Calculations on Ir(EtCp)(chd) adsorbed on Ir(211) precovered with 7.7 NH per nm² (1.82 nm² cell, chd: 1,3-cyclohexadiene) with r2SCAN+rVV10//rev-vdW-DF2 (remark: the same calculation in rev-vdW-DF2 missed its lab check on clean surfaces; an adsorbate's ring lies on the surface, and has nearly left its metal; it binds differently on the clean surface) yield a ΔΔE_ads vs. clean surface (positive = weaker binding) of 3.01 eV.
Calculations on RhF6 adsorbed on Si-terminated MnP-type RhSi(011) (axes b < a < c) precovered with 7.6 CH3 per nm² (1.58 nm² cell) with r2SCAN+rVV10//rev-vdW-DF2 (remark: the same calculation in rev-vdW-DF2 missed its lab check on clean surfaces; the layer rearranges into a higher form than its reference, and a lower one may exist; it may split as it lands; the search may have missed a lower arrangement of the layer) yield a ΔΔE_ads vs. clean surface (positive = weaker binding) of 1.47 eV.
Calculations on Si2Cl6 on Cp-covered NiSi(111) (mixed Ni/Si termination, initially 1.9 Cp ligands per nm²) (1.54 nm² cell) with r2SCAN+rVV10//rev-vdW-DF2 (remark: the same calculation in rev-vdW-DF2 missed its lab check on clean surfaces; the clean surface's cell may differ in width) yield a ΔΔE_ads vs. clean surface (positive = weaker binding) of -0.12 eV.
With r2SCAN+rVV10//rev-vdW-DF2, we obtain for Ru(tmm)(CO)3 adsorbed on Al-terminated RuAl(100) precovered with 1.9 tmm per nm² (1.61 nm² cell, tmm: trimethylenemethane) (remark: the same calculation in rev-vdW-DF2 missed its lab check on clean surfaces; it binds differently on the clean surface) a ΔΔE_ads vs. clean surface (positive = weaker binding) of -0.14 eV.
Calculations on SiH3Cl* on Si-terminated tetragonal WSi2(112) with O* preadsorbed at 12.9 nm⁻² (1.24 nm² cell) with r2SCAN+rVV10//rev-vdW-DF2 (remark: the same calculation in rev-vdW-DF2 missed its lab check on clean surfaces; the surface itself rearranges; it may split as it lands; may include a further rebuilding of the surface; it binds differently on the clean surface) yield a ΔΔE_ads vs. clean surface (positive = weaker binding) of -0.14 eV.
Calculations on SiH4 adsorbed on Si-terminated NbSi2(10-12) precovered with 6.5 Br per nm² (1.53 nm² cell) with rev-vdW-DF2 (remark: this method missed its lab check on clean surfaces; the surface itself rearranges; an adsorbed state may be short-lived; it binds differently on the clean surface) yield a ΔΔE_ads vs. clean surface (positive = weaker binding) of 0.64 eV.
With optB88-vdW//rev-vdW-DF2, we obtain for C2H5(ads) on PhEt/Ru(0001) (PhEt coverage 1.3 nm⁻²) (1.59 nm² cell, PhEt: ethylbenzene) (remark: the same calculation in rev-vdW-DF2 missed its lab check on clean surfaces; the clean surface's cell may differ in width) a ΔΔE_ads vs. clean surface (positive = weaker binding) of 0.17 eV.
Calculations on atomic Cu adsorbed on Al-terminated θ-CuAl2(001) precovered with 19.2 H per nm² (1.46 nm² cell) with optB88-vdW//rev-vdW-DF2 (remark: the same calculation in rev-vdW-DF2 missed its lab check on clean surfaces; the surface itself rearranges) yield a ΔΔE_ads vs. clean surface (positive = weaker binding) of -0.45 eV.
With RPBE//rev-vdW-DF2, we obtain for SiH2I2 adsorbed on Si-terminated Mo3Si(110) precovered with 3.7 N(CH3)2 per nm² (1.35 nm² cell) (remark: the same calculation in rev-vdW-DF2 missed its lab check on clean surfaces; the layer rearranges into a higher form than its reference, and a lower one may exist; an adsorbed state may be short-lived; it may split as it lands; the search may have missed a lower arrangement of the layer) a ΔΔE_ads vs. clean surface (positive = weaker binding) of 1.34 eV.
With optB88-vdW//rev-vdW-DF2, we obtain for SiH3Cl adsorbed on Ru/Si-terminated CsCl-type RuSi(110) precovered with 7.2 Cl per nm² (0.97 nm² cell) (remark: the same calculation in rev-vdW-DF2 missed its lab check on clean surfaces; the layer rearranges into a higher form than its reference, and a lower one may exist; an adsorbed state may be short-lived; it may split as it lands) a ΔΔE_ads vs. clean surface (positive = weaker binding) of 0.75 eV.
Calculations on atomic H adsorbed on Co/Si-terminated CoSi(100) precovered with 10.2 H per nm² (1.56 nm² cell) with optB88-vdW//rev-vdW-DF2 (remark: the same calculation in rev-vdW-DF2 missed its lab check on clean surfaces; the clean surface's cell may differ in width) yield a ΔΔE_ads vs. clean surface (positive = weaker binding) of 0.24 eV.
Calculations on SiH2Cl2 adsorbed on Si-terminated NiSi2(111) precovered with 15.6 Ni per nm² (1.15 nm² cell) with optB88-vdW//rev-vdW-DF2 (remark: the same calculation in rev-vdW-DF2 missed its lab check on clean surfaces; an adsorbed state may be short-lived; it may split as it lands; it binds differently on the clean surface) yield a ΔΔE_ads vs. clean surface (positive = weaker binding) of -1.21 eV.
With RPBE//rev-vdW-DF2, we obtain for MeCp-precovered Rh(111) (1.9 ligands/nm²) with adsorbed OH (1.57 nm² cell) (remark: the same calculation in rev-vdW-DF2 missed its lab check on clean surfaces; the clean surface's cell may differ in width) a ΔΔE_ads vs. clean surface (positive = weaker binding) of -0.03 eV.
Calculations on chd adsorbed on Mo(110) precovered with 2.3 acac per nm² (1.75 nm² cell, acac: acetylacetonate, chd: 1,3-cyclohexadiene) with rev-vdW-DF2 (remark: this method missed its lab check on clean surfaces; the layer has a lower arrangement that the search missed; the clean surface's cell may differ in width) yield a ΔΔE_ads vs. clean surface (positive = weaker binding) of 1.16 eV.
Calculations on SiH3CH3* on Si-terminated PtSi(011) (b < a < c) at a preadsorbed F coverage of 5.1 nm⁻² (1.58 nm² cell) with optB88-vdW//rev-vdW-DF2 (remark: the same calculation in rev-vdW-DF2 missed its lab check on clean surfaces; it may split as it lands; it binds differently on the clean surface) yield a ΔΔE_ads vs. clean surface (positive = weaker binding) of -0.09 eV.
Calculations on AlH3(N(CH3)3) adsorbed on Al/Sc-terminated Al3Sc(111) precovered with 3.0 (Cp) per nm² (2.03 nm² cell) with r2SCAN+rVV10//rev-vdW-DF2 (remark: the same calculation in rev-vdW-DF2 missed its lab check on clean surfaces; the surface itself rearranges; an adsorbed state may be short-lived; it may split as it lands; may include a further rebuilding of the surface; the clean surface's cell may differ in width) yield a ΔΔE_ads vs. clean surface (positive = weaker binding) of 0.35 eV.